{"compound": "CsTl3Cl4", "space_group": "No. 229", "system": "ion: Cl, by: vacancy, directions: 3", "method": "r²SCAN+rVV10 (on a learned potential's structures, which DFT didn't relax again where its forces were small, with any size correction from that potential's own relaxations)", "3D Cl vacancy migration barrier [eV]": 0.24}